Computed values

Task: estimate the LAK on r2SCAN geometries result for an O atom (bonded to 3 In and 1 Ga; 2.82 Å from the defect) at an O vacancy (charge +2; the missing O was bonded to 4 In; nearest metals In at 2.4 Å, In at 2.4 Å, In at 2.6 Å, In at 2.7 Å and Ga at 3.3 Å) in amorphous In-Ga-Zn oxide (In:Ga:Zn = 3:2:1) (remark: such values missed their lab check; a learned potential made the glass; includes a lasting rearrangement of the glass).
Answer: ¹⁷O quadrupole coupling C_Q (eQV_zz/h) 1.69 MHz

Task: estimate the r2SCAN with semicore states result for an O atom (bonded to 3 Ga at 1.85 to 1.89 Å) (the highest in coupling of 3 such) in amorphous gallium zinc oxide with an atomic Ga:Zn ratio of 5:1 (defect-free quenched configuration #6) (remark: such values missed their lab check; a learned potential made the glass).
Answer: ¹⁷O quadrupole coupling C_Q (eQV_zz/h) 6.44 MHz

Q: What does r2SCAN give for Ta_i at the Frank partial (vacancy type) in silicon (space group Fd-3m, no. 227) (Burgers vector 1/3⟨111⟩, line along ⟨110⟩, fault plane (111), core structure: 5/7 ring, with every atom fourfold, one defect per 15.4 Å of line)?
A: The nearest-neighbor distance of Ta in bulk, q = 0 is 2.45 Å, the Lowdin charge of Ta, bulk defect in charge state 0 is 0.03 e, the Hirshfeld μ(Ta), bulk site, charge state 0 is 0.33 μ_B and the ΔV_rel (bulk, q = 0) is 6.5 Å³.

Task: estimate the ωB97M-V//ωB97X-D3(BJ) result for the gas-phase ligand exchange Ga(CH3)3 + Si(CH3)3(N(CH3)2) → Ga(N(CH3)2)(CH3)2 + Si(CH3)4.
Answer: Eckart transmission coefficient for the highest-energy transition state at 100 °C 1, Eckart transmission coefficient for the highest-energy transition state at 200 °C 1, Eckart transmission coefficient for the highest-energy transition state at 300 °C 1 and Eckart transmission coefficient for the highest-energy transition state at 400 °C 1

Task: estimate the LC-ωPBE-D3(BJ)/SMD//B3LYP-D4 result for the Si-Si bond-breaking attack of HF₂⁻(aq) on the Si(SiH₃)F₂-SiH₃ cluster model of silicon (1 extra explicit H2O, etchant concentration 1 mol/L, stepwise via adduct) (remark: this method missed its lab check; no saddle was found, so a constrained structure stands in for it; in ωB97M-V/SMD it lies below a neighboring minimum, so is no barrier from that side; with so few waters the separated reactants lie too high, so the etchant seems too reactive).
Answer: Gibbs free energy of the first transition state (Si-F bond formation and H transfer) relative to the separated reactants at 25 °C 32.2 kJ/mol

Q: What does harmonic transition-state theory on optB88-vdW//rev-vdW-DF2 give for the reaction Rh(C2H4)2(acac)* → Rh(C2H4)2* + acac* on Rh(211) precovered with 7.3 CO per nm² (1.78 nm² cell, acac: acetylacetonate) (remark: the same calculation in rev-vdW-DF2 missed its lab check on clean surfaces' barriers; the barrier may be far too high, as the path may not begin at the reactant's lowest pose; a lower path may have been missed; may be too fast, as any rise to the separated fragments isn't counted)?
A: The decadic logarithm of the forward rate coefficient in s⁻¹ at 200 °C is 3.9, the decadic logarithm of the forward rate coefficient in s⁻¹ at 300 °C is 5.5, the decadic logarithm of the forward rate coefficient in s⁻¹ at 400 °C is 6.7 and the log10(reaction probability per collision from the gas) at 300 °C, site blocking by the layer ignored is 0.0.

Q: What does binary-encounter-Bethe (BEB) theory on G0W0 levels//ωB97X-D3(BJ) give for gaseous BH3(OMe2) (name: (dimethyl ether)trihydridoboron) (remark: not checked against measurements)?
A: The total electron-impact ionization cross section at 100 eV is 10.7 Å², the total electron-impact ionization cross section at 200 eV is 8.52 Å², the total electron-impact ionization cross section at 500 eV is 5.01 Å² and the total electron-impact ionization cross section at 1000 eV is 3.04 Å².

Q: What does LAK on r2SCAN geometries give for an O atom (bonded to 4 Zn at 1.88 to 2.02 Å) (the lower in coupling of 2 such) in amorphous In-Zn oxide (In:Zn = 1:5) (defect-free, quenched sample 6) (remark: such values missed their lab check; a learned potential made the glass; the sign means little, as η is near 1)?
A: The ¹⁷O quadrupole coupling C_Q (eQV_zz/h) is -2.08 MHz.

Task: estimate the RPBE on r2SCAN geometries result for a tantalum-for-aluminum substitution in Ti₂AlN (space group P6₃/mmc, no. 194) (remark: not checked against measurements).
Answer: solution energy of Ta relative to bulk Ta and bulk Al 1.27 eV

Task: estimate the HSE06 ΔSCF result for a C atom (bonded to 2 H at 1.09 to 1.10 Å and 2 Si at 1.91 to 1.97 Å; bonded to the added H; 1.3 Å into the amorphous SiO2 from the interface at the Si face (0001) of 4H-SiC) at interstitial H (charge -1; 1.5 Å into the amorphous SiO2 from the interface at the Si face (0001) of 4H-SiC) in a stack of SiO₂ (nitrided) on SiC (4H polytype, polar planes) (remark: atoms' shifts narrowly missed their lab check; one small model of the interface; includes a wider rearrangement of the stack; atoms move off their sites).
Answer: C 1s BE shift vs. the same atom without the defect -0.70 eV

Task: estimate the r2SCAN result for the complex formed by a lithium-for-zinc substitution and an interstitial lithium atom in wurtzite zinc(II) oxide (charge 0, Cs symmetry, atom: the defect's Li with the shorter distance to its nearest O, with 3 O, 1 Li and 4 Zn as neighbours) (remark: the structure may be metastable in r2SCAN).
Answer: maximum eigenvalue of the atom's 3×3 on-site Hessian block (all other atoms frozen) 9.26 eV/Å², on-site force constant along the intermediate principal axis (all other atoms fixed) 4.21 eV/Å² and self-force constant along the softest principal axis with the rest of the lattice frozen 3.11 eV/Å²

Task: estimate the harmonic transition-state theory on rev-vdW-DF2 result for Mo(PF₃)₆* dissociation to Mo(PF₃)₅* and PF₃* on the silicon-terminated hexagonal MoSi₂(10-11) surface (remark: this method missed its lab check on barriers).
Answer: log10 of the probability of reaction per surface impingement from the gas at 300 °C -12.1